With r2SCAN, we obtain for substitutional N on the O site in amorphous Ga-Zn-O (Ga:Zn = 1:1) (first shell of the O site before the defect is introduced: Ga at 1.89 Å, Zn at 1.94, 1.97 and 2.05 Å) (remark: a learned potential made the glass; not checked against measurements, and a related check on crystals missed; one site in one model) a reaction energy of filling the O vacancy (negative if favourable) (from ½N2, charge 0 when empty and -1 when filled, Fermi level at the conduction band minimum) of -0.49 eV and a reaction energy of filling the O vacancy (negative if favourable) (from ½N2, charge +2 when empty and -1 when filled, Fermi level at the conduction band minimum) of -1.75 eV. With r2SCAN+rVV10, we obtain for AlMe3 adsorbed on GaN(0001), with OH on three in four of the top Ga atoms and H2O on the rest (coverage 0.95 per nm², intact) (remark: not checked against measurements; the slab has an unscreened polarization field; counts from the monomer, though the vapour can be largely dimers; the surface is metastable, as it has a lower form; at best metastable, as a reacted form is lower in r2SCAN+rVV10) an adsorption energy (negative if bound) of -1.35 eV.